Computed values

formula	symmetry	case	method	calculated VBM–CBM gap [eV]	experimental value
germanium monosulfide	-	nanosheet	HSE06 hybrid DFT	2.4	-
GeSi3O8	C2/m	-	LDA (VWN)	3.9	-
epsilon-tantalum nitride	P-62m, No. 189	-	PW91	0.0	band gap 0 eV (ε, hexagonal, a metal, no gap)
tetragonal Rb3CrBr6	I4/mmm, No. 139	external pressure of 2 GPa	DFT (PBEsol)	1.3	-